scalar-relativistic PBE0 predicts that a neutral Sc atom interacting with a neutral Mn atom in vacuum (energies in the center-of-mass system, classical scattering by the repulsive branch of the lowest state identified) (remark: not checked against measurements) has a momentum-transfer cross section (at 100 eV) of 2.88 Å², a momentum-transfer cross section (at 300 eV) of 1.78 Å², a momentum-transfer cross section (at 1000 eV) of 0.977 Å² and a momentum-transfer cross section (at 3000 eV) of 0.476 Å².
scalar-relativistic ωB97M-V gives an isolated pair of neutral Ar and Co atoms (lowest electronic state found, classical scattering by the repulsive part of the potential, by centre-of-mass energy) (remark: not checked against measurements) a momentum-transfer cross section (at 100 eV) of 3.06 Å², a momentum-transfer cross section (at 300 eV) of 1.80 Å², a momentum-transfer cross section (at 1000 eV) of 0.958 Å² and a momentum-transfer cross section (at 3000 eV) of 0.456 Å².
scalar-relativistic PBE0 predicts that a neutral Cr atom interacting with a neutral Sn atom in vacuum (energies in the center-of-mass system, classical scattering by the repulsive branch of the lowest state identified) (remark: not checked against measurements) has a momentum-transfer cross section (at 100 eV) of 4.56 Å², a momentum-transfer cross section (at 300 eV) of 2.76 Å², a momentum-transfer cross section (at 1000 eV) of 1.44 Å² and a momentum-transfer cross section (at 3000 eV) of 0.758 Å².
scalar-relativistic CCSD(T) gives an isolated pair of neutral Rh and Sb atoms (lowest electronic state found, classical scattering by the repulsive part of the potential, by centre-of-mass energy) (remark: not checked against measurements) a momentum-transfer cross section (at 100 eV) of 5.33 Å².